Calculated properties

the reaction HCOOH* → HCO* + OH* on Rh(211) precovered with 1.7 (MeCp) per nm² (1.78 nm² cell) was studied in r²SCAN+rVV10//rev-vdW-DF2 (remark: not checked against measurements; the layer rearranges into a lower form than its reference; the layer has a lower arrangement that the search missed; the slab's lower magnetic state isn't used), where its surface reaction energy ΔE, each adsorbate in its own cell equals -0.72 eV.
Within rev-vdW-DF2, cyclo[CCHCHCHCH]* → cyclo[CCCHCHCH]* + H* on Ir(100) (remark: not checked against measurements) is found to have a surface reaction energy ΔE, each adsorbate in its own cell of -0.08 eV.
the reaction Ru(tmm)(CO)2* → Ru(tmm)(CO)* + CO* on Al/Ru-terminated RuAl(110) (tmm: trimethylenemethane) was studied in optB88-vdW//rev-vdW-DF2 (remark: this method puts whole depositions too far uphill), where its surface reaction energy ΔE, each adsorbate in its own cell equals -0.38 eV.